compound & space group & system & functional & remark & largest spin moment on one atom [μB] \\
\hline
cubic LaCoO₃ & - & at 10 GPa & r2SCAN+rVV10 & doubtful & 0.000 \\
manganese cobalt tin antimonide Mn₂Co₄SnSb & R3̄m, no. 166 & - & DFT-LDA & - & 3.090 \\
O3-NaCrO₂ & - & on the lattice of NaMoO2 & LDA (VWN) & - & 2.568 \\
magnesium iron fluoride Mg₃FeF₈ & Cmmm, no. 65 & +5.4% shear strain between [010] and [100] & HSE06 hybrid DFT & - & 3.741 \\